Computed values

Calculations on ordered LaBr₀.₅Cl₂.₅ (space group Pm) with DFT (PBEsol) yield a mean nearest-neighbour (NN) distance of chlorine for a coordination number of 3 of 2.930 Å and a mean nearest-neighbour (NN) distance of bromine for a coordination number of 3 of 3.057 Å.